{"compound": "GeSi3C3Sn", "space_group": "P3m1, no. 156", "system": "(11-20) facet, film thickness 6.7 Å", "method": "DFT-LDA", "electron affinity [eV]": 4.4}
{"compound": "Hg2GeO4", "space_group": "Fddd, no. 70", "system": "free-standing 2D crystal, 1-layer slab", "method": "HSE06@PBE", "electron affinity [eV]": 4.1}
{"compound": "AgNaClBr", "space_group": "R3m, no. 160", "system": "(11-20) facet, film thickness 6.2 Å", "method": "hybrid DFT (HSE06)", "electron affinity [eV]": 2.6}
{"compound": "ZnSe (zinc selenide)", "space_group": "P4/nmm, no. 129", "system": "free-standing 2D crystal, 1-layer slab", "measured": "ZnSe (cubic, F-43m): electron affinity 4.09 eV", "method": "DFT-LDA", "electron affinity [eV]": 3.9}
{"compound": "zinc-blende AlP", "system": "(110) facet, film thickness 5.8 Å", "method": "DFT (PBE)", "electron affinity [eV]": 5.1}
{"compound": "cubic BAs", "space_group": "F-43m, no. 216", "system": "(110) facet, film thickness 11.8 Å", "method": "r2SCAN+D3(BJ)", "electron affinity [eV]": 4.9}
{"compound": "low quartz (SiO2)", "system": "(0001) facet, film thickness 12.9 Å", "measured": "SiO2 (amorphous): electron affinity 0.9 eV (300 K, approximate)", "method": "DFT (PBEsol)", "electron affinity [eV]": 4.7}
{"compound": "In3Al2NAs4", "space_group": "R3m", "system": "(010) surface, 8.1 Å film", "method": "DFT (PBEsol)", "electron affinity [eV]": 4.4}